We ran DFT-PBEsol on a 2D form of TiSe2 (in the unit cell of TiS2) and found that its calculated band gap is 0.00 eV.
We ran r²SCAN+rVV10 on Sn3SiC2 (space group No. 156) and found that its density of states N(E) averaged over approximately EF ± 0.2 eV is 0.261 states/eV per atom.